Computed values

Ca2ReNi2 in C2/m; DFT-HSE06; average volume per atom 19.2 Å3/atom
Ca2AuSb in I4/mmm, #139; DFT-r2SCAN; average volume per atom 26.3 Å3/atom
BaSc2O2 in I4/mmm, #139; DFT-r2SCAN (remark: without LO-TO splitting); top zone-centre optical mode 547 cm^-1
ZrMoN2 in P-6, #174; DFT-r2SCAN (remark: doubtful); intrinsic resistivity at 300 K 47.0 μΩ·cm